Calculated properties

With DD-r2SCAN, we obtain for the B_Si-Va_Si associate in 4H-silicon carbide (lowest-energy structure on the migration pathway) (remark: a rival form or path lies close; not checked against measurements) a relaxation volume (charge 0) of -13.4 Å³.
Calculations on the F_O-N_O associate in tetragonal rutile tin dioxide (lowest-energy configuration for each charge state) with HSE (remark: not checked against measurements) yield a relaxation volume (charge 0) of 3.6 Å³, a slope of the formation energy with tensile biaxial strain in the (001) plane (charge 0) of -51 meV/% and a slope of the formation energy with tensile strain under uniaxial stress along [100] (charge 0) of -11 meV/%.
Calculations on a Li_C center in cubic diamond (carbon) (lowest-energy configuration for each charge state) with DD-r2SCAN (remark: the spin is unsure) yield a relaxation volume (charge 0) of 5.7 Å³, a slope of the formation energy with tensile biaxial strain in the (001) plane (charge 0, minimum over orientations) of -297 meV/%, a slope of the formation energy with tensile biaxial strain in the (001) plane (charge 0, maximum over orientations) of -297 meV/%, a slope of the formation energy with tensile strain under uniaxial stress along [110] (charge 0, minimum over orientations) of -165 meV/% and a slope of the formation energy with tensile strain under uniaxial stress along [110] (charge 0, maximum over orientations) of -129 meV/%.
Calculations on a Se_Al center in aluminum in Fm3̄m with r²SCAN yield a relaxation volume (216-site supercell) of 6.5 Å³ and a distance from the defect atom to the nearest Al atom of 2.88 Å.
With r²SCAN, we obtain for H bound to the Al vacancy in rhodium aluminide in Pm3̄m (H coordinated by 2 Rh and 1 Al) (remark: rough, from a coarse k-mesh) a relaxation volume of -4.3 Å³.
Calculations on a Li_Mg center in magnesium oxide (lowest-energy configuration for each charge state) with DD-r2SCAN (remark: not checked against measurements) yield a relaxation volume (charge -1, Fermi level at the valence band top) of 0.3 Å³, a relaxation volume (charge -1, Fermi level at the conduction band bottom) of -10.1 Å³, a slope of the formation energy with tensile biaxial strain in the (001) plane (charge -1, Fermi level at the valence band top) of -5 meV/% and a slope of the formation energy with tensile strain under uniaxial stress along [110] (charge -1, Fermi level at the valence band top) of -2 meV/%.
Calculations on the Mg_Al-Hᵢ associate in aluminum nitride (lowest-energy configuration for each charge state) with HSE (remark: not checked against measurements) yield a relaxation volume (charge 0) of 6.7 Å³, a slope of the formation energy with tensile biaxial strain in the (001) plane (charge 0) of -130 meV/%, a slope of the formation energy with tensile strain under uniaxial stress along [100] (charge 0, minimum over orientations) of -69 meV/% and a slope of the formation energy with tensile strain under uniaxial stress along [100] (charge 0, maximum over orientations) of -35 meV/%.
Calculations on a W_Co center in fluorite-type cobalt disilicide with RPBE (remark: not checked against measurements) yield a relaxation volume of 10.9 Å³, a slope of the formation energy with tensile biaxial strain in the (001) plane (minimum over orientations) of -261 meV/%, a slope of the formation energy with tensile biaxial strain in the (001) plane (maximum over orientations) of 0 meV/%, a slope of the formation energy with tensile strain under uniaxial stress along [100] (minimum over orientations) of -80 meV/% and a slope of the formation energy with tensile strain under uniaxial stress along [100] (maximum over orientations) of 80 meV/%.
Calculations on a Co_Mo center in trimolybdenum silicide in Pm3̄n with r²SCAN (remark: it's magnetic in only some functionals) yield a relaxation volume (216-site supercell) of -3.5 Å³, a distance from the defect atom to the nearest Mo atom of 2.43 Å, a Bader charge of the Co defect atom of -0.04 e and a local magnetic moment of the Co defect atom along the cell's of 1.55 μB.
With r²SCAN, we obtain for Cl substituting for V in an off-center position in vanadium trialuminide in I4/mmm (tetragonal D0_22-ordered, space group I4/mmm (No. 139)) a relaxation volume (256-site supercell) of 13.5 Å³, a distance from the defect atom to the nearest Al atom of 2.40 Å and a displacement of the Cl defect atom from the center of its site of 0.89 Å.
Calculations on a substitutional vanadium impurity at the Ru site in B2 ruthenium aluminide with GGA-PBEsol (remark: not checked against measurements) yield a relaxation volume of 2.0 Å³, a slope of the formation energy with tensile biaxial strain in the (001) plane of -28 meV/% and a slope of the formation energy with tensile strain under uniaxial stress along [100] of -10 meV/%.
With HSEsol, we obtain for a Pb_Zr center in baddeleyite (zirconia) (lowest-energy configuration for each charge state) (remark: not checked against measurements) a relaxation volume (charge -2, Fermi level at the valence band top) of 17.2 Å³, a relaxation volume (charge -2, Fermi level at the conduction band bottom) of 15.0 Å³, a slope of the formation energy with tensile biaxial strain in the (001) plane (charge -2, Fermi level at the valence band top) of -326 meV/% and a slope of the formation energy with tensile strain under uniaxial stress along [100] (charge -2, Fermi level at the valence band top) of -167 meV/%.